r2SCAN+D3(BJ)+SOC run on Al3PAs2 (Pm), Sb substituting for P (site 1 of 2), 1 in 8 finished: substitution energy = 1.27 eV
PET-OMat-S (machine-learned potential) run on thallium telluride TlTe (C2/c, no. 15), silicon-for-thallium substitution, 1 of 16 replaced finished: substitution energy = 1.15 eV
DFT-PBEsol run on intermetallic Ta2Nb2Mn (I4/mmm, no. 139), scandium-for-tantalum substitution, 1 of 10 replaced finished: substitution energy = 0.72 eV
DFT-PBEsol run on stannite ZnCu2SiTe4 (I-42m, no. 121), tin-for-silicon substitution, 1 of 4 replaced finished: substitution energy = -0.17 eV
DFT (LDA) run on A15 SnV3, arsenic-for-tin substitution, 1 of 8 replaced (remark: doubtful: it includes the strain energy of another functional's geometry) finished: substitution energy = -1.85 eV
BEEF-vdW run on wurtz-stannite CdCu2SiS4, chromium-for-cadmium substitution, 1 of 4 replaced (remark: doubtful: it includes the strain energy of another functional's geometry) finished: substitution energy = 0.70 eV
r2SCAN+rVV10 run on chalcopyrite ZnSiAs2 (I-42d), Te substituting for As, 1 in 16 finished: substitution energy = 1.50 eV
r2SCAN+SOC run on Mg7Ga4 (P-6m2), Sn substituting for Ga (11-fold site), 1 in 12 finished: substitution energy = 0.14 eV